We ran r2SCAN on Nb in fcc Rh at the Σ = 11 symmetric tilt boundary, GB plane (113), rotation axis [1-10] (solute at its minimum-energy site, area per solute 0.84 nm²) and found that its minimum Nb-Rh distance from the solute is 2.49 angstrom, its Bader charge on the Nb solute atom is 1.51 e and its Voronoi volume of the Nb solute is 14.2 Å^3.